compound & space group & functional & result \\
\hline
CoCuPtTi & Pmmm & r2SCAN & Ti spin moment magnitude (with SOC) 0.18 μB; Co spin moment magnitude (with SOC) 1.01 μB \\
FeGe$_{4}$Pt$_{3}$Y$_{2}$ & P$\bar{4}$m2 & r2SCAN & Fe spin moment magnitude (with SOC) 2.83 μB \\
Cl$_{11}$CsPu$_{2}$ & Ibam & r2SCAN+U & Pu spin moment magnitude (with SOC) 3.05 μB \\
Bi$_{2}$CuF$_{11}$ & P$\bar{1}$ & r2SCAN & Cu spin moment magnitude (with SOC) 0.95 μB; net spin moment with SOC 1.01 μB per formula unit \\
YbLiRb$_{2}$F$_{6}$ & Fm$\bar{3}$m & r2SCAN & Yb spin moment magnitude (with SOC) 0.88 μB; net spin moment with SOC 0.92 μB per formula unit \\
FeIr$_{3}$ & P4/mmm & r2SCAN & Fe spin moment magnitude (with SOC) 3.02 μB \\
Co$_{7}$Hf$_{3}$Mn$_{2}$ & R$\bar{3}$m & r2SCAN & Hf spin moment magnitude (with SOC) 0.31 μB; Mn spin moment magnitude (with SOC) 3.10 μB; net spin moment with SOC 14.27 μB per formula unit \\
Rb3PuBr7 & Cm & r2SCAN+U & Pu spin moment magnitude (with SOC) 3.84 μB \\